Simulation summary

[rev-vdW-DF2] dissociation of adsorbed CH3CH2CH3 into CH3CH2CH2* and H* on Si-terminated NiSi2(111) (remark: this method missed its lab check): activation barrier from the adsorbed reactant = 1.56 eV, energy of the transition state relative to the gas-phase reactant = 1.28 eV
[RPBE//rev-vdW-DF2] adlayer of dmbd on Ru(10-11), 0.93 nm² cell, dmbd: 2,3-dimethylbutadiene (remark: not checked against measurements): mean adsorption energy per adsorbate (negative if bound) (1.1 per nm²) = -1.04 eV, mean adsorption energy per adsorbate (negative if bound) (2.2 per nm²) = -0.69 eV, mean adsorption energy per adsorbate (negative if bound) (3.2 per nm²) = 0.12 eV
[transition-state theory on HSE06-D3(BJ)//r2SCAN+rVV10] amorphous SiO2 with 4.1 OH/nm², reaction O-[C5H15N2Si]* + Hf(NMe2)4 → O-Hf(NMe2)3* + [C5H15N2Si]NMe2 (Hf(NMe2)4 = tetrakis(dimethylamido)hafnium) at a full inhibitor layer of tris(dimethylamino)(methyl)silane (bound by SiMe(NMe2)3 + H* → SiC5H15N2* + C2H7N; 1.4 per nm²), cell footprint 1.45 nm², gas pressure set to 10 Pa (remark: not checked against measurements; from a constrained structure, not a true saddle; one patch of a glass that a learned potential made; the slab has a lower form; the true top may be higher; with estimated vibrations): log10 of the rate constant of the reaction from the adsorbed state in s⁻¹ (250 °C) = -7.1
[CCSD(T)//ωB97X-D3(BJ)] gas-phase dissociative ionization e⁻ + GaH2(OSiMe3) → GaH2⁺ + OSiMe3 + 2 e⁻ (remark: not checked against measurements): thermochemical threshold energy at 0 K = 11.92 eV
[HSE06 on r2SCAN geometries] a-InGaZnO (In:Ga:Zn = 1:2:1), Zn atom (bonded to 4 O; 3.98 Å from the defect) at an O vacancy (charge +2; the missing O was bonded to 2 Ga and 1 Zn; nearest metals Zn at 2.2 Å, Ga at 2.3 Å, Ga at 2.6 Å, Zn at 3.3 Å and Zn at 3.5 Å) (remark: such values missed their lab check; a learned potential made the glass): quadrupole coupling C_Q of ⁶⁷Zn = -20.7 MHz
[ωB97M-V//r2SCAN+rVV10] amorphous-phase HfOF2, reaction Hf(CH3)2* + 2 F* → Hf vacancy + HfF2(CH3)2(g) at a top Hf atom (originally bonded to 6 F), 1.39 nm^2 surface supercell (remark: not checked against measurements; one site of one small amorphous model): desorption energy of the etch product = 2.80 eV
[RPBE + defect scattering theory] Al3Lu (Pm-3m), Lu_{Al} center (remark: not checked against measurements): residual resistivity in the dilute limit = 16.8 μΩ cm per at.%
[r²SCAN] amorphous Ga-Zn oxide (Ga:Zn = 1:2), O atom (bonded to 2 Ga and 1 Zn; 3.82 Å from the defect) at an O vacancy holding two H (charge +2; as one H on metal and a hydroxyl; the missing O was bonded to 2 Ga and 1 Zn; nearest metals Ga at 1.8 Å, Ga at 1.9 Å, Zn at 2.3 Å, Zn at 2.7 Å and Zn at 3.6 Å) (remark: such values missed their lab check; a learned potential made the glass): quadrupole coupling C_Q of ¹⁷O = 5.70 MHz, field-gradient asymmetry η = 0.56